Calculated properties

According to harmonic transition-state theory on rev-vdW-DF2, the reaction CH3CH2CH2* → CH3CH2CH* + H* on Al-terminated θ-CuAl2(001) (remark: this method missed its lab check on barriers) has a log10 of the forward rate constant in s⁻¹ (200 °C) of -1.2, a log10 of the forward rate constant in s⁻¹ (300 °C) of 1.2, a log10 of the forward rate constant in s⁻¹ (400 °C) of 3.0 and a log10 of the backward rate constant in s⁻¹ (300 °C, per site at unit coverages) of 0.8. According to harmonic transition-state theory on optB88-vdW//rev-vdW-DF2, the reaction BOCH(CH2N(CH3)2)(CH3)* → dmap* + B* on Ni(111) (dmap: 1-dimethylamino-2-propoxide) (remark: the same calculation in rev-vdW-DF2 missed its lab check on barriers) has a log10 of the forward rate constant in s⁻¹ (200 °C) of -12.0, a log10 of the forward rate constant in s⁻¹ (300 °C) of -7.7, a log10 of the forward rate constant in s⁻¹ (400 °C) of -4.7 and a log10 of the backward rate constant in s⁻¹ (300 °C, per site at unit coverages) of 4.4. At the harmonic transition-state theory on optB88-vdW//rev-vdW-DF2 level, the reaction cyclo[C(CH2CH3)CH2CH2CHCH]* → EtCpH* + H* on Ru(0001) (EtCpH: 1-ethylcyclopentadiene) (remark: the same calculation in rev-vdW-DF2 missed its lab check on barriers) shows a log10 of the forward rate constant in s⁻¹ (200 °C) of 9.3, a log10 of the forward rate constant in s⁻¹ (300 °C) of 10.0, a log10 of the forward rate constant in s⁻¹ (400 °C) of 10.6 and a log10 of the backward rate constant in s⁻¹ (300 °C, per site at unit coverages) of 6.0. According to harmonic transition-state theory on rev-vdW-DF2, the reaction Rh(EtCp)(cod)* → Rh(cyclo[CH2CH2CHCHCH2CHCHCH])(EtCp)* + H* on Rh(211) (cod: 1,5-cyclooctadiene) (remark: this method missed its lab check on barriers; the barrier may be far too high, as the path may not begin at the reactant's lowest pose) has a log10 of the forward rate constant in s⁻¹ (200 °C) of 7.5, a log10 of the forward rate constant in s⁻¹ (300 °C) of 8.4, a log10 of the forward rate constant in s⁻¹ (400 °C) of 9.0, a log10 of the backward rate constant in s⁻¹ (300 °C, per site at unit coverages) of -1.9 and a log10 of the reaction probability per collision from the gas (300 °C) of 0.0.